First-principles data

1. orthorhombic MgHg2Te3 (Cmc2_1): PBEsol transverse wave speed cT in a polycrystalline solid 1.379 km/s, θD from the mean sound velocity 142.4 K